SrAs (P-6m2, no. 187) by r2SCAN with spin–orbit coupling → spin-orbit-induced spin splitting in the valence band 0.00 meV, conduction band spin-splitting energy 0.00 meV